Simulation summary

Calculations on one P atom on free-standing pristine monolayer 1H-MoS2 (at the transition state for passing through) with r2SCAN+rVV10 yield a harmonic frequency of the adsorbate's highest mode (frozen substrate) of 557 cm-1, a 2nd highest harmonic vibrational frequency of the guest (sheet fixed) of 536 cm-1 and a guest harmonic frequency ω (mode 3 in descending order, sheet held stationary) of 109 cm-1.

With r2SCAN+rVV10, we obtain for a single Se atom on free-standing graphene with a six-atom, one-ring hole whose 6 edge atoms are each terminated by one H (where it lands) (remark: within the noise) a guest harmonic frequency ω (mode 3 in descending order, sheet held stationary) of 94 cm-1.